Computed values

Calculations on ScNi2Si3 (I4/mmm) with r2SCAN yield a mass density of 4.87 g/cm^3, a decomposition energy (negative if stable) of 12 meV atom⁻¹, a cohesive energy of 5.23 eV atom⁻¹ and a total DOS at the Fermi energy of 0.37 per eV per atom. Calculations on LuHf2N (Cmmm) with r2SCAN yield a mass density of 12.21 g/cm^3, a decomposition energy (negative if stable) of 95 meV atom⁻¹, a cohesive energy of 6.41 eV atom⁻¹ and a total DOS at the Fermi energy of 0.75 per eV per atom. With r2SCAN, we obtain for Ni3Sb (Pmmn) a mass density of 9.87 g/cm^3, a decomposition energy (negative if stable) of 27 meV atom⁻¹, a cohesive energy of 4.23 eV atom⁻¹ and a total DOS at the Fermi energy of 0.70 per eV per atom. With PBEsol, we obtain for Nb4CoSi (P4/mcc) a mass density of 8.14 g/cm^3, a decomposition energy (negative if stable) of 28 meV atom⁻¹ and a total DOS at the Fermi energy of 0.95 per eV per atom. With r2SCAN+rVV10, we obtain for Pd5InAs (P4/mmm) a mass density of 10.74 g/cm^3, a decomposition energy (negative if stable) of -42 meV atom⁻¹, a cohesive energy of 4.52 eV atom⁻¹ and a total DOS at the Fermi energy of 0.15 per eV per atom. With r2SCAN+rVV10, we obtain for CsTe4 (Pbcm) a mass density of 5.09 g/cm^3, a decomposition energy (negative if stable) of 31 meV atom⁻¹ and a cohesive energy of 2.61 eV atom⁻¹. Calculations on YWC2 (Pnma) with r2SCAN yield a mass density of 9.46 g/cm^3, a decomposition energy (negative if stable) of 6 meV atom⁻¹, a cohesive energy of 7.21 eV atom⁻¹ and a total DOS at the Fermi energy of 0.28 per eV per atom. With r2SCAN+rVV10, we obtain for CoScCl (P-3m1) a mass density of 3.99 g/cm^3, a decomposition energy (negative if stable) of 83 meV atom⁻¹, a cohesive energy of 4.70 eV atom⁻¹ and a total DOS at the Fermi energy of 0.15 per eV per atom. In the lab, SnI2Br2 (phase not stated) shows a density of 3.631 g/cm³ (288 K). With r2SCAN+rVV10, we obtain for SnI2Br2 (C2/c) a mass density of 4.39 g/cm^3, a decomposition energy (negative if stable) of 3 meV atom⁻¹ and a cohesive energy of 2.44 eV atom⁻¹. Calculations on LiPrSb (P4/nmm) with r2SCAN yield a mass density of 5.87 g/cm^3, a decomposition energy (negative if stable) of -35 meV atom⁻¹ and a total DOS at the Fermi energy of 0.48 per eV per atom. With r2SCAN, we obtain for PaUC2 (R-3m) a mass density of 12.88 g/cm^3, a decomposition energy (negative if stable) of 6 meV atom⁻¹, a cohesive energy of 7.18 eV atom⁻¹ and a total DOS at the Fermi energy of 0.80 per eV per atom. With r2SCAN, we obtain for Ir2B3 (P6_3/mmc) a mass density of 13.63 g/cm^3, a decomposition energy (negative if stable) of 64 meV atom⁻¹, a cohesive energy of 6.71 eV atom⁻¹ and a total DOS at the Fermi energy of 0.21 per eV per atom. In experiments on Ba6Y2Al4O15 (monoclinic), the density is 5.292 g/cm³ (X-ray density). With r2SCAN, we obtain for Ba6Y2Al4O15 (P2/c) a mass density of 5.27 g/cm^3, a decomposition energy (negative if stable) of -16 meV atom⁻¹ and a cohesive energy of 6.19 eV atom⁻¹. With r2SCAN, we obtain for zircon-type erbium orthovanadate a mass density of 6.03 g/cm^3 and a decomposition energy (negative if stable) of -160 meV atom⁻¹. Calculations on In3AlP4 (I-42m) with r2SCAN+rVV10 yield a mass density of 4.27 g/cm^3, a decomposition energy (negative if stable) of 2 meV atom⁻¹ and a cohesive energy of 3.68 eV atom⁻¹. With r2SCAN, we obtain for LuCo3B2 (P6/mmm) a mass density of 9.91 g/cm^3, a cohesive energy of 5.59 eV atom⁻¹ and a total DOS at the Fermi energy of 0.342 per eV per atom. With r2SCAN, we obtain for Sc3Rh2Si3 (Cmcm) a mass density of 5.29 g/cm^3, a decomposition energy (negative if stable) of 17 meV atom⁻¹, a cohesive energy of 5.70 eV atom⁻¹ and a total DOS at the Fermi energy of 0.45 per eV per atom. With r2SCAN, we obtain for TiGa6 (P6_3/mmc) a mass density of 6.52 g/cm^3, a decomposition energy (negative if stable) of -1 meV atom⁻¹, a cohesive energy of 3.33 eV atom⁻¹ and a total DOS at the Fermi energy of 0.38 per eV per atom. Calculations on Ti2Co (Fd-3m) with r2SCAN yield a mass density of 5.86 g/cm^3, a decomposition energy (negative if stable) of 65 meV atom⁻¹, a cohesive energy of 4.91 eV atom⁻¹ and a total DOS at the Fermi energy of 0.93 per eV per atom. With r2SCAN+rVV10, we obtain for AgGa(SO4)2 (C2/m) a mass density of 4.28 g/cm^3, a decomposition energy (negative if stable) of -4 meV atom⁻¹ and a cohesive energy of 4.41 eV atom⁻¹. With r2SCAN+rVV10, we obtain for AgZn2AlTe4 (I-42m) a mass density of 5.51 g/cm^3, a decomposition energy (negative if stable) of 5 meV atom⁻¹ and a cohesive energy of 2.98 eV atom⁻¹. Calculations on VMnGa5 (Cmmm) with r2SCAN yield a mass density of 7.19 g/cm^3, a decomposition energy (negative if stable) of 27 meV atom⁻¹, a cohesive energy of 3.37 eV atom⁻¹ and a total DOS at the Fermi energy of 0.25 per eV per atom.